First-principles data

- rhombohedral TaTiCN(11$\bar{2}$0) (R3m), 9.2 Å thin film: optB86b-vdW D(E) averaged from about 0.2 eV below to about 0.2 eV above E$_F$ 0.359 states/eV per atom